## tetragonal CuNi₂Ti(110) (P4/mmm), 8.6 Å film
HSE06 results
computed Eg: 0.00 eV

## rhombohedral PdCo₄(11-20) (R-3m), 6.3 Å film
HSEsol results
computed Eg: 0.00 eV

## Mg2Ag3In (Cmmm), (010) surface, 20.8 Å film
HSEsol results
computed Eg: 0.00 eV

## orthorhombic Ga₂In₃PSb₄(010) (Imm2), 8.8 Å film
HSE06 results
computed Eg: 0.61 eV

## triclinic In₃Hg₂Ag₃Te₂Se₆ (P1)
r²SCAN results
remark: doubtful: the gap is so narrow that the bands may be crossed or inverted
computed Eg: 0.10 eV

## hexagonal AlNi₅(10-10) (P-62m), 7.4 Å film
HISS results
computed Eg: 0.00 eV

## CrZn4, (110) film, about 13 Å thick ({210} on the underlying cubic axes), with Cu for the outermost Zn
HSE06 results
computed Eg: 0.00 eV

## trigonal NbHfVC₃(11-20) (P3m1), 4.7 Å film
HSE12s results
computed Eg: 0.00 eV

## monoclinic RbSbO₂ (C2/c)
HSE06 results
computed Eg: 3.29 eV

## Pd2Al (I4/mmm), (110) surface, 14.5 Å film
HISS results
computed Eg: 0.00 eV

## V6Mo2Mn (C2/m), (001) surface, 6.3 Å film
PBEsol results
computed Eg: 0.00 eV

## tetragonal Au₁₈Mn₂TaHf₃ (I4mm)
N12 results
computed Eg: 0.00 eV

## orthorhombic Hg₄PbSe₅(100) (Imm2), 4.4 Å film
HSE06 results
computed Eg: 2.34 eV

## Hf2TiRu6Fe3C3 (C2/m)
r²SCAN results
computed Eg: 0.00 eV

## orthorhombic BiFe₂SbO₈ (Immm)
HSE12 results
remark: not the ground state; doubtful
computed Eg: 2.32 eV

## orthorhombic InMgSr₃ (Cmcm)
HSE06 results
computed Eg: 0.00 eV